Crystal; Method; Remark; Result
single B atom on suspended monolayer h-BN with a tetravacancy formed by removing one N and its three nearest neighbours, its 6 edge atoms substituted by O; r²SCAN+rVV10; "the top is that of leaving the landing site, not of the opening itself; changing places with one of the sheet's atoms may be far easier"; zero-point-energy correction to the through-sheet barrier measured from the adsorption minimum -0.11 eV
one O atom on free-standing monolayer 1H-MoS2 with one S vacancy in the upper face; r²SCAN+rVV10; "bonds of the sheet break open; the guest pulls one of the sheet's atoms from its place; assumes that the spin changes freely"; zero-point correction to the barrier to pass through the sheet from where it lands (from above) -0.02 eV